DFT results

HISS gives interstitial oxygen in low-density amorphous InGaZnO4 (5.53 g/cm³) (at a site where it rests at charge 0 as a peroxide ion, with O bonded to Zn at 1.89 Å, In at 2.10 Å, and O bonded to Ga at 1.88 Å, Zn at 2.13 Å) (remark: a learned potential made the glass; not checked against measurements, and a related check on crystals missed; a single hole may be bound too weakly; one site in one model; includes a lasting rearrangement of the glass) a transition level below conduction band (0/-1) of 0.84 eV, a transition level below conduction band (-1/-2) of 1.67 eV, a transition level above valence band (0/-1) of 2.46 eV and a transition level above valence band (-1/-2) of 1.63 eV.
hybrid DFT (HSE06) predicts that amorphous gallium zinc oxide (5:1 Ga:Zn) with one O replaced by N (3-fold O site, pre-defect bonds to Ga of 1.86/1.89/1.98 Å) (remark: a learned potential made the glass; not checked against measurements, and a related check on crystals missed; the RPA puts such levels lower in energy; one site in one model; may include the glass's own relaxation) has a transition level below conduction band (+1/-1) of 1.77 eV.
HISS gives nitrogen substituting for oxygen in amorphous indium gallium zinc oxide (In:Ga:Zn = 1:1:4) (at an O site with original bond lengths of 1.85 and 1.85 Å (Ga–O) and 1.92 Å (Zn–O)) (remark: a learned potential made the glass; not checked against measurements, and a related check on crystals missed; a single hole may be bound too weakly; one site in one model) a transition level below conduction band (+1/0) of 1.52 eV, a transition level below conduction band (0/-1) of 0.98 eV, a transition level above valence band (+1/0) of 1.76 eV and a transition level above valence band (0/-1) of 2.30 eV.
DD-PBE0 predicts that nitrogen substituting for oxygen in amorphous indium gallium zinc oxide (In:Ga:Zn = 1:4:1) (3-fold O site, pre-defect bonds to Ga of 1.83/1.92/2.15 Å) (remark: a learned potential made the glass; not checked against measurements, and a related check on crystals missed; a single hole may be bound too weakly; one site in one model) has a transition level below conduction band (0/-1) of 1.75 eV and a transition level above valence band (0/-1) of 2.38 eV.